Relaxed structures from a DFT study of interstitial O near the interface of amorphous HfO2 on amorphous InGaZn4O7

They can include metastable forms and reference structures, such as a clean host or a free molecule. Learned potentials proposed many of the starting structures, and made any amorphous part.

A periodic cell (Ga11Hf40In11O158Zn44, charge -2), relaxed in r2SCAN:
264
Lattice="11 0 0 0 11 0 0 0 26.5684" pbc="T T T"
O 4.447 8.644 0.086
O 3.039 6.511 0.534
O 10.96 7.082 0.599
In 1.399 2.673 0.814
O 9.759 9.56 1.061
Zn 0.143 10.869 1.073
Zn 7.237 7.322 1.232
O 6.618 9.16 1.173
O 6.212 5.65 1.302
Zn 2.868 8.427 1.269
Zn 5.907 1.906 1.434
O 1.871 10.026 1.431
O 5.097 0.152 1.512
O 1.384 4.63 1.456
In 8.011 10.597 1.607
Zn 4.415 6.086 1.894
O 10.829 1.691 2.021
Zn 3.273 0.18 2.093
Zn 10.177 7.97 2.219
O 7.768 1.54 2.328
O 2.572 1.962 2.462
O 5.392 3.346 2.618
O 8.891 4.21 2.711
Zn 6.914 4.479 2.703
Zn 5.41 9.395 2.672
Ga 9.272 2.441 2.791
O 4.215 7.891 2.803
O 8.409 7.344 2.85
Zn 1.456 5.279 3.212
O 3.451 5.521 3.608
Zn 0.961 1.921 3.711
In 3.694 3.308 3.714
O 0.092 6.576 3.698
O 7.067 10.107 3.696
O 10.263 9.228 4.007
O 4.021 10.604 3.977
In 9.018 5.784 4.163
Zn 5.8 0.385 4.425
O 1.682 3.617 4.435
O 9.935 1.925 4.524
Ga 3.691 7.186 4.485
Zn 8.185 8.753 4.477
O 7.059 4.951 4.647
O 2.202 8.397 4.636
Zn 10.107 10.998 4.739
Ga 0.41 8.005 4.828
O 1.302 0.376 5.085
O 4.963 2.134 5.056
Ga 2.757 10.1 5.161
Zn 6.312 3.434 5.477
O 8.241 7.261 5.719
O 5.04 7.465 5.692
Zn 0.982 4.704 5.94
O 9.992 4.99 5.892
Zn 9.517 3.096 6.116
Zn 6.498 6.209 6.127
O 8.905 10.482 6.173
O 2.257 6.06 6.417
O 5.995 10.915 6.42
O 0.053 7.955 6.621
Ga 1.177 1.376 6.662
O 7.73 2.472 6.748
Zn 4.639 1.34 6.793
Zn 5.349 9.049 6.781
O 0.403 2.997 6.932
O 5.339 4.561 6.899
O 3.344 9.636 6.875
Ga 7.666 0.558 6.984
In 9.436 6.601 7.364
Zn 10.164 9.587 7.4
O 2.832 1.215 7.459
Zn 3.672 5.289 7.486
O 0.178 0.259 7.739
Zn 1.888 7.562 7.658
O 7.616 5.551 8.007
In 6.578 3.674 8.431
O 6.335 8.364 8.367
O 5.243 2.038 8.514
Ga 2.652 10.462 8.473
Zn 0.633 3.885 8.727
O 10.682 5.579 8.749
O 7.708 0.293 8.79
O 9.394 8.398 8.783
O 2.593 4.125 8.902
O 3.503 6.885 8.879
O 1.493 9.049 8.868
Zn 3.311 2.347 9.235
Ga 0.246 0.905 9.476
Zn 4.629 8.35 9.485
O 4.197 10.245 9.598
Zn 5.72 0.571 9.666
In 6.731 6.455 9.658
O 10.666 2.579 9.799
In 7.694 9.345 9.832
O 2.043 0.737 9.873
O 5.351 4.87 10.037
O 7.379 3.119 10.415
In 10.968 8.919 10.352
O 10.118 10.848 10.412
Zn 8.247 1.344 10.473
In 3.293 5.483 10.454
Ga 10.272 5.896 10.493
O 8.43 6.106 10.913
O 6.034 7.972 10.891
O 4.114 2.041 11.033
O 0.541 7.077 11.097
O 6.878 10.964 11.115
Zn 5.591 3.327 11.37
O 8.925 8.84 11.521
In 3.334 10.909 11.542
Zn 8.398 4.26 11.683
O 10.404 4.518 11.727
Zn 10.739 2.598 11.766
O 1.59 9.709 11.921
O 2.271 4.525 12.032
O 3.714 6.822 12.115
O 9.069 1.559 12.319
Zn 2.065 7.879 12.252
Zn 9.418 10.594 12.281
Zn 2.738 2.599 12.357
Zn 8.312 7.376 12.619
Ga 5.164 7.87 12.649
O 4.718 9.662 12.601
O 1.016 1.724 12.868
Zn 6.383 10.707 12.972
Zn 0.542 5.39 13.103
O 5.143 3.948 13.156
O 3.69 0.835 13.443
O 6.563 6.939 13.44
O 8.154 4.043 13.581
Zn 3.476 5.046 13.55
Zn 1.071 10.723 13.681
O 6.543 1.55 13.788
O 1.399 7.015 13.831
Ga 8.272 2.219 13.929
O 9.557 6.591 13.923
O 10.218 9.872 13.875
Zn 6.455 5.004 14.049
O 2.919 3.103 14.337
O 7.214 9.518 14.269
Zn 10.773 8.034 14.409
O 10.887 4.164 14.583
Zn 4.07 10.155 14.619
Hf 4.787 2.146 14.652
O 4.538 8.108 14.726
Hf 1.073 2.554 14.888
O 2.203 9.544 14.868
O 9.375 1.462 15.194
Hf 9.278 5.158 15.379
O 3.166 5.638 15.35
Hf 8.773 10.264 15.389
O 1.043 0.703 15.493
Hf 2.607 7.57 15.533
O 7.282 5.833 15.646
Hf 6.509 7.78 15.589
O 4.758 0.59 15.992
O 5.116 3.651 15.996
O 8.155 3.654 16.22
O 0.677 7.824 16.22
O 8.473 8.3 16.16
O 7.533 0.418 16.512
O 10.306 9.901 16.592
O 1.746 3.203 16.657
Hf 1.359 10.2 16.858
Hf 3.384 4.447 17.008
O 5.886 9.064 17.014
O 9.83 5.967 17.13
O 5.43 6.565 17.06
O 2.947 8.758 17.209
Hf 8.695 2.008 17.323
Hf 6.645 4.721 17.445
Hf 10.109 7.988 17.515
Hf 5.861 0.007 17.643
O 1.973 0.661 18.013
O 10.211 3.432 17.999
O 2.915 6.137 18.04
O 10.199 0.944 18.253
Hf 4.44 7.846 18.298
Hf 0.914 2.268 18.447
O 7.304 2.941 18.449
O 4.907 4.266 18.422
O 0.365 9.38 18.659
O 7.742 5.813 18.785
O 2.446 3.672 18.904
O 7.606 0.414 18.98
O 8.783 8.665 18.975
O 4.776 9.805 18.977
O 5.054 1.382 19.071
Hf 9.665 5.087 19.208
O 0.322 6.854 19.263
Hf 9.415 10.624 19.621
Hf 4.224 3.089 19.937
Hf 1.942 5.577 19.891
O 5.724 7.382 19.873
O 3.01 7.57 20.198
Hf 1.104 8.654 20.333
O 0.784 1.874 20.445
Hf 7.343 2.031 20.448
O 0.272 4.454 20.369
Hf 7.723 7.62 20.36
O 8.815 3.679 20.461
Hf 4.401 10.943 20.532
O 2.447 10.183 20.655
O 9.157 1.211 20.877
O 9.159 6.404 20.93
O 5.903 3.456 20.98
O 3.381 4.609 20.977
O 10.923 10.277 21.051
O 3.379 1.597 21.182
O 8.332 9.495 21.335
O 6.233 0.496 21.363
Hf 10.329 2.877 21.524
Hf 4.648 7.452 21.669
Hf 1.632 0.644 21.86
O 4.797 9.512 21.879
O 1.822 6.171 22.063
O 0.014 7.973 22.081
O 6.657 7.866 22.251
O 7.59 2.465 22.643
O 4.943 5.713 22.613
Hf 6.648 10.001 22.687
O 10.867 1.183 22.923
O 1.518 3.307 22.87
Hf 6.374 4.096 22.908
O 7.677 5.624 22.923
Hf 9.734 6.147 22.916
Hf 9.998 9.863 22.896
Hf 2.985 4.643 22.964
O 10.117 4.188 23.103
O 1.449 9.795 23.126
Hf 1.584 7.694 23.438
O 3.62 7.877 23.399
O 4.513 3.334 23.549
O 8.988 8.113 23.641
O 8.334 10.849 23.585
O 2.342 1.022 23.829
O 5.758 0.61 24.267
Hf 7.192 7.143 24.317
Hf 0.599 2.446 24.488
O 0.174 6.716 24.511
O 6.065 8.937 24.509
Hf 7.735 1.541 24.569
O 2.595 5.8 24.654
Hf 4.072 1.876 24.889
O 7.129 3.601 24.88
O 10.685 9.668 24.88
O 8.917 6.015 24.982
O 9.55 2.194 25.052
Zn 9.177 4.13 25.081
Hf 1.808 10.417 25.091
O 5.667 6.134 25.238
Hf 4.008 7.287 25.313
O 2.092 8.41 25.386
O 2.449 2.93 25.582
Hf 9.861 7.992 25.686
O 3.671 0.005 25.762
O 0.181 4.076 25.771
O 0.813 0.928 26.083
O 7.957 7.919 26.095
Hf 5.598 10.239 26.09
Zn 5.959 4.437 26.245
O 7.324 0.449 26.324
Hf 1.217 5.746 26.297
O 5.112 2.685 26.396

A periodic cell (Ga11Hf40In11O158Zn44, charge -2), relaxed in r2SCAN:
264
Lattice="11 0 0 0 11 0 0 0 26.5684" pbc="T T T"
O 4.391 8.634 0.126
O 10.954 7.146 0.547
O 2.877 6.496 0.71
O 6.844 8.952 0.794
O 9.728 9.508 0.85
In 1.476 2.439 0.893
Zn 7.189 7.029 0.854
Zn 0.204 10.745 1.035
O 6.106 5.463 1.296
Zn 2.821 8.416 1.307
Zn 5.901 1.78 1.396
O 1.31 4.407 1.544
In 7.99 10.518 1.517
O 5.175 10.953 1.527
O 1.834 9.958 1.695
Zn 4.369 5.979 1.922
O 10.853 1.533 2.05
Zn 10.091 7.903 2.141
Zn 3.358 0.026 2.221
O 7.792 1.415 2.312
Zn 5.576 9.09 2.329
O 2.621 1.814 2.545
O 5.383 3.174 2.614
O 8.876 4.085 2.675
Zn 6.895 4.334 2.655
O 8.369 7.191 2.726
Ga 9.293 2.328 2.769
O 4.28 7.799 2.809
Zn 1.47 5.146 3.274
O 7.041 9.911 3.519
O 3.443 5.43 3.649
Zn 0.974 1.801 3.746
O 0.089 6.457 3.676
In 3.723 3.192 3.765
O 10.227 9.122 3.901
In 9.013 5.673 4.094
O 3.981 10.543 4.073
Zn 8.146 8.565 4.314
Zn 5.791 0.164 4.359
O 9.936 1.84 4.519
O 1.713 3.487 4.5
Ga 3.713 7.126 4.471
O 7.052 4.849 4.607
O 2.195 8.293 4.628
Zn 10.091 10.89 4.69
Ga 0.388 7.918 4.761
O 1.237 0.249 5.12
O 5.013 2.017 5.05
Ga 2.709 9.996 5.199
Zn 6.334 3.332 5.454
O 8.233 7.17 5.651
O 5.025 7.364 5.723
O 9.981 4.914 5.864
Zn 0.972 4.629 5.958
Zn 9.515 3.021 6.098
Zn 6.5 6.108 6.08
O 8.907 10.434 6.144
O 6.007 10.811 6.381
O 2.219 5.993 6.46
O 0.035 7.926 6.567
Ga 1.155 1.309 6.661
Zn 4.648 1.242 6.766
O 7.729 2.408 6.751
Zn 5.341 8.965 6.764
O 5.324 4.487 6.88
O 3.301 9.504 6.911
Ga 7.663 0.492 6.957
O 0.388 2.931 6.96
In 9.434 6.549 7.308
O 2.829 1.128 7.427
Zn 10.155 9.543 7.372
Zn 3.675 5.256 7.48
Zn 1.904 7.56 7.623
O 0.152 0.218 7.763
O 7.606 5.511 7.975
In 6.564 3.63 8.409
O 6.331 8.328 8.364
O 5.224 1.984 8.497
Ga 2.639 10.424 8.482
Zn 0.632 3.87 8.729
O 10.662 5.554 8.731
O 7.688 0.251 8.77
O 9.384 8.368 8.771
O 2.588 4.103 8.927
O 3.512 6.865 8.881
O 1.477 9.015 8.881
Zn 3.311 2.321 9.211
Ga 0.236 0.907 9.476
Zn 4.618 8.341 9.48
Zn 5.732 0.531 9.646
In 6.715 6.445 9.61
O 4.186 10.234 9.608
O 10.666 2.578 9.828
In 7.691 9.324 9.823
O 2.037 0.739 9.861
O 5.349 4.862 10.034
In 10.937 8.922 10.332
Zn 8.263 1.333 10.445
O 7.366 3.097 10.399
O 10.096 10.861 10.413
In 3.296 5.479 10.463
Ga 10.261 5.902 10.466
O 8.413 6.108 10.882
O 6.048 7.979 10.878
O 4.079 2.075 11.042
O 0.519 7.085 11.098
O 6.893 10.972 11.115
Zn 5.578 3.331 11.371
O 8.93 8.851 11.518
In 3.321 10.959 11.544
Zn 8.396 4.254 11.636
O 10.4 4.537 11.722
Zn 10.752 2.618 11.791
O 1.574 9.766 11.931
O 2.273 4.578 12.078
O 3.712 6.873 12.106
Zn 2.064 7.931 12.194
O 9.069 1.583 12.31
Zn 9.404 10.611 12.275
Zn 2.735 2.649 12.392
Zn 8.294 7.37 12.568
Ga 5.163 7.931 12.612
O 4.712 9.723 12.592
O 1.011 1.803 12.964
Zn 6.373 10.771 12.97
Zn 0.539 5.452 13.074
O 5.131 4.003 13.157
O 6.55 7.003 13.434
O 3.705 0.92 13.457
O 8.161 4.093 13.551
Zn 3.467 5.109 13.614
Zn 1.049 10.842 13.705
O 6.534 1.614 13.787
O 1.399 7.101 13.8
Ga 8.269 2.268 13.893
O 9.567 6.644 13.875
O 10.214 9.946 13.891
Zn 6.465 5.066 14
O 7.177 9.571 14.283
O 2.934 3.186 14.38
Zn 10.758 8.101 14.366
O 10.92 4.254 14.624
Zn 4.077 10.251 14.62
Hf 4.793 2.23 14.68
O 4.53 8.195 14.718
O 2.192 9.693 14.878
Hf 1.123 2.678 14.992
O 9.351 1.517 15.179
Hf 9.279 5.25 15.354
O 3.114 5.738 15.425
Hf 8.755 10.286 15.393
Hf 2.598 7.697 15.461
O 1.006 0.829 15.581
O 7.263 5.879 15.623
Hf 6.506 7.832 15.57
O 4.761 0.68 16.014
O 5.097 3.761 16.014
O 8.489 8.322 16.117
O 8.2 3.73 16.191
O 0.667 7.926 16.179
O 7.539 0.458 16.508
O 10.271 9.982 16.646
O 1.835 3.303 16.798
Hf 1.333 10.282 16.892
O 5.368 6.585 17.024
O 5.885 9.106 17.023
Hf 3.379 4.63 17.136
O 9.844 6.023 17.112
Hf 8.747 2.051 17.216
O 2.924 8.809 17.193
Hf 6.598 4.689 17.376
Hf 10.149 8.018 17.519
Hf 5.856 0.078 17.673
O 10.269 3.512 17.998
O 1.949 0.729 18.073
Hf 4.447 7.909 18.249
O 10.18 1.039 18.292
O 7.236 2.848 18.283
O 2.963 6.248 18.262
Hf 0.913 2.333 18.533
O 4.876 4.261 18.488
O 7.697 5.773 18.682
O 0.36 9.403 18.683
O 8.752 8.687 18.897
O 7.527 0.305 18.968
O 4.761 9.884 18.982
O 5.106 1.504 19.198
O 2.327 3.839 19.21
Hf 9.582 5.106 19.155
O 0.291 6.867 19.291
Hf 9.388 10.609 19.563
O 5.657 7.39 19.842
Hf 1.856 5.691 20.129
Hf 4.187 3.301 20.155
Hf 7.211 1.996 20.286
O 8.694 3.615 20.291
Hf 7.666 7.727 20.301
Hf 1.102 8.788 20.43
Hf 4.364 0.012 20.545
O 0.628 2.043 20.532
O 2.843 7.629 20.482
O 2.408 10.345 20.512
O 10.967 4.681 20.701
O 8.985 1.118 20.837
O 8.985 6.412 20.86
O 5.993 3.538 20.969
O 10.897 10.401 21.044
O 3.308 1.706 21.137
O 3.608 5.06 21.199
O 8.359 9.538 21.268
O 6.161 0.574 21.416
Hf 9.98 2.753 21.586
Hf 4.685 7.429 21.693
Hf 1.585 0.719 21.811
O 4.719 9.477 21.876
O 6.708 7.985 22.131
O 10.88 8.069 22.058
O 1.406 6.082 22.219
Hf 10.225 5.922 22.418
O 7.891 2.607 22.599
Hf 6.615 10.086 22.725
O 5.646 5.924 22.818
Hf 9.866 9.972 22.843
Hf 6.543 4.104 22.892
O 1.704 9.735 22.925
O 10.864 1.2 22.952
O 1.833 3.493 23.198
O 10.311 3.982 23.182
O 4.695 3.288 23.338
Hf 3.16 4.878 23.331
O 8.274 5.572 23.33
O 3.514 7.256 23.354
O 8.281 0.047 23.491
Hf 1.432 7.726 23.549
O 2.376 1.067 23.709
O 8.692 8.521 23.887
Hf 7.129 7.145 24.113
O 5.717 0.629 24.183
O 10.725 6.806 24.343
O 6.052 9.022 24.42
Hf 0.561 2.569 24.497
O 10.85 9.649 24.644
Hf 7.701 1.598 24.661
Hf 4.061 1.966 24.79
O 2.019 6 24.78
O 7.141 3.693 24.89
Zn 9.109 4.262 24.876
Hf 1.867 10.488 24.91
O 9.496 2.178 25.077
O 4.125 4.996 25.151
O 2.197 8.521 25.3
O 5.864 6.668 25.542
Hf 3.873 7.046 25.476
Hf 9.821 8.143 25.626
O 3.654 0.074 25.713
O 2.366 2.859 25.679
O 10.933 4.145 25.767
O 8.366 6.828 25.859
O 0.791 0.839 26.04
Hf 5.52 10.204 25.996
Zn 5.724 4.467 26.114
O 7.28 0.403 26.281
O 5.207 2.497 26.311
Hf 1.052 5.626 26.502

A periodic cell (Ga11Hf40In11O158Zn44), relaxed in r2SCAN:
264
Lattice="11 0 0 0 11 0 0 0 26.5684" pbc="T T T"
O 4.438 8.614 0.218
O 7.061 8.755 0.535
O 2.982 6.52 0.592
O 10.997 7.198 0.566
In 1.528 2.527 0.813
O 9.729 9.529 0.98
Zn 7.558 6.737 1.065
Zn 0.189 10.794 1.058
Zn 5.98 1.685 1.269
O 1.378 4.495 1.421
O 6.174 5.42 1.377
Zn 2.826 8.348 1.402
O 5.29 10.788 1.534
O 1.866 9.956 1.579
In 7.952 10.469 1.596
Zn 4.433 6.049 1.898
Zn 3.395 0.047 2.039
O 10.933 1.584 2.029
Zn 10.234 7.947 2.215
O 2.711 1.832 2.409
O 7.874 1.308 2.527
O 5.541 2.977 2.606
O 8.94 4.053 2.691
Zn 6.956 4.22 2.726
O 8.496 7.175 2.718
Ga 9.37 2.296 2.826
Zn 5.321 9.195 2.835
O 4.181 7.733 2.898
Zn 1.537 5.134 3.186
O 7.044 9.822 3.518
O 3.536 5.34 3.571
Zn 1.081 1.795 3.685
In 3.822 3.175 3.68
O 0.186 6.465 3.662
O 10.3 9.128 3.951
O 4.117 10.537 3.973
In 9.088 5.67 4.104
Zn 5.931 0.36 4.309
O 1.79 3.483 4.403
Zn 8.272 8.707 4.517
O 10.072 1.84 4.558
O 7.131 4.843 4.62
Ga 3.632 6.947 4.638
O 2.245 8.332 4.616
Zn 10.228 10.909 4.734
Ga 0.467 7.911 4.78
O 1.377 0.278 5.072
O 5.058 2.057 5.06
Ga 2.834 10.009 5.139
Zn 6.415 3.34 5.504
O 8.324 7.163 5.65
O 5.107 7.369 5.674
O 10.101 4.937 5.849
Zn 1.105 4.656 5.867
Zn 9.629 3.046 6.117
Zn 6.568 6.122 6.076
O 8.934 10.332 6.08
O 2.463 6.064 6.206
O 6.093 10.835 6.304
Ga 1.242 1.347 6.614
O 0.148 7.889 6.586
O 7.834 2.395 6.727
Zn 5.428 8.976 6.708
Zn 4.733 1.242 6.77
Ga 7.755 0.476 6.926
O 0.543 2.999 6.916
O 5.399 4.498 6.882
O 3.39 9.513 6.87
In 9.508 6.549 7.318
O 2.901 1.13 7.397
Zn 10.276 9.543 7.372
Zn 3.752 5.276 7.484
Zn 2.034 7.653 7.539
O 0.102 0.329 7.66
O 7.672 5.513 7.964
O 6.385 8.34 8.324
In 6.623 3.642 8.421
O 5.278 1.998 8.492
Ga 2.714 10.463 8.45
O 7.735 0.255 8.738
Zn 0.69 3.881 8.711
O 10.729 5.558 8.721
O 9.443 8.383 8.741
O 3.511 6.902 8.815
O 1.468 9.12 8.778
O 2.653 4.151 8.873
Zn 3.356 2.354 9.189
Ga 0.261 0.929 9.411
Zn 4.672 8.356 9.427
Zn 5.777 0.544 9.644
In 6.771 6.46 9.588
O 4.227 10.248 9.59
O 2.064 0.776 9.81
O 10.704 2.602 9.796
In 7.748 9.339 9.79
O 5.377 4.897 10.016
In 10.99 8.957 10.31
Zn 8.306 1.343 10.425
O 7.394 3.109 10.4
In 3.318 5.519 10.442
O 10.129 10.892 10.373
Ga 10.318 5.918 10.452
O 6.085 8.001 10.835
O 8.464 6.126 10.858
O 4.098 2.097 11.023
O 0.588 7.11 11.031
O 6.942 10.979 11.097
Zn 5.593 3.356 11.359
O 8.981 8.871 11.49
In 3.337 10.984 11.519
Zn 8.44 4.272 11.618
O 10.44 4.551 11.708
Zn 10.781 2.623 11.759
O 1.59 9.788 11.894
O 2.308 4.593 12.059
O 3.733 6.912 12.056
Zn 2.081 7.952 12.168
O 9.098 1.596 12.297
Zn 9.439 10.626 12.257
Zn 2.749 2.66 12.382
Zn 8.322 7.394 12.53
Ga 5.188 7.96 12.559
O 4.736 9.75 12.566
O 1.024 1.807 12.953
Zn 6.401 10.786 12.952
Zn 0.568 5.441 13.072
O 5.139 4.016 13.154
O 3.712 0.941 13.441
O 6.572 7.044 13.396
O 8.169 4.102 13.529
Zn 3.473 5.1 13.619
Zn 1.049 10.86 13.688
O 6.54 1.623 13.781
O 1.398 7.108 13.758
Ga 8.274 2.272 13.866
Zn 6.476 5.106 13.939
O 9.563 6.658 13.852
O 10.215 9.962 13.896
Zn 10.752 8.108 14.345
O 7.181 9.603 14.302
O 2.935 3.197 14.38
O 10.917 4.249 14.611
Zn 4.08 10.262 14.585
Hf 4.797 2.242 14.674
O 4.535 8.21 14.696
O 2.186 9.712 14.85
Hf 1.122 2.675 14.981
O 9.323 1.526 15.185
Hf 9.256 5.247 15.301
O 3.095 5.749 15.427
Hf 2.592 7.713 15.403
Hf 8.768 10.303 15.416
Hf 6.516 7.858 15.536
O 0.988 0.837 15.597
O 7.236 5.896 15.583
O 4.759 0.685 16.003
O 5.059 3.762 16.034
O 0.657 7.915 16.15
O 8.476 8.338 16.131
O 8.158 3.747 16.185
O 7.55 0.447 16.577
O 10.277 9.97 16.68
O 1.802 3.304 16.804
Hf 1.328 10.255 16.875
O 5.36 6.587 17.005
O 5.879 9.106 17.036
Hf 3.342 4.644 17.127
O 9.773 6.004 17.061
O 2.931 8.785 17.144
Hf 8.721 2.086 17.21
Hf 6.573 4.725 17.345
Hf 10.143 7.975 17.509
Hf 5.823 0.074 17.667
O 1.902 0.694 18.106
O 10.206 3.505 18.065
Hf 4.455 7.929 18.198
O 10.111 1.019 18.313
O 7.224 2.863 18.314
O 2.939 6.251 18.317
Hf 0.865 2.306 18.529
O 4.857 4.3 18.486
O 7.655 5.804 18.689
O 0.474 9.265 18.657
O 8.787 8.678 18.947
O 4.654 9.918 18.958
O 7.413 0.274 19.054
O 5.067 1.532 19.208
O 2.258 3.837 19.204
Hf 9.523 5.122 19.168
O 0.137 6.67 19.189
Hf 9.278 10.638 19.602
O 5.606 7.438 19.852
Hf 4.15 3.292 20.088
Hf 1.755 5.697 20.077
Hf 7.15 2.028 20.302
Hf 7.629 7.745 20.322
O 8.574 3.66 20.41
Hf 4.312 0.038 20.544
O 0.54 2.045 20.527
Hf 1.088 8.898 20.473
O 2.672 7.578 20.609
O 2.354 10.42 20.65
O 10.849 4.678 20.797
O 8.91 1.168 20.866
O 8.909 6.42 20.915
O 3.283 1.756 21.145
O 5.863 3.464 21.116
O 10.787 10.395 21.061
O 3.483 4.983 21.218
O 8.276 9.551 21.312
O 6.102 0.566 21.463
Hf 9.93 2.791 21.61
Hf 4.654 7.395 21.703
O 4.686 9.466 21.819
Hf 1.532 0.855 21.891
O 10.896 7.957 22.034
O 6.681 7.982 22.207
O 1.325 5.909 22.335
Hf 10.114 5.921 22.48
O 7.802 2.535 22.727
O 5.607 5.911 22.748
Hf 6.506 10.07 22.71
O 1.604 3.131 22.919
Hf 9.877 9.857 22.893
O 10.781 1.163 23.03
Hf 6.494 4.105 22.99
O 1.396 9.727 22.99
Hf 2.826 4.6 23.137
O 10.174 3.98 23.293
O 8.126 5.519 23.346
O 3.446 7.367 23.298
Hf 1.447 7.684 23.485
O 4.553 3.464 23.618
O 8.233 10.845 23.62
O 2.551 0.849 23.699
O 8.842 8.178 23.768
Hf 7.075 7.112 24.167
O 5.701 0.523 24.256
O 5.579 8.746 24.41
O 10.932 6.72 24.518
Hf 0.336 2.574 24.559
Hf 7.75 1.552 24.652
Hf 4.021 1.873 24.834
O 2.469 5.722 24.816
O 10.727 9.64 24.823
O 7.125 3.594 24.99
Hf 1.799 10.449 24.962
Zn 8.997 4.53 25.127
O 9.473 2.091 25.262
O 2.17 8.476 25.269
O 5.624 6.145 25.37
Hf 3.971 7.285 25.37
O 2.312 2.924 25.47
Hf 9.738 8.117 25.72
O 10.913 4.189 25.8
O 7.716 8.866 25.777
O 3.637 0.038 25.858
O 8.418 6.402 25.877
O 0.816 0.896 26.04
Hf 5.521 10.15 26.001
Zn 5.828 4.376 26.276
O 7.144 0.538 26.444
O 4.98 2.62 26.404
Hf 1.112 5.715 26.379
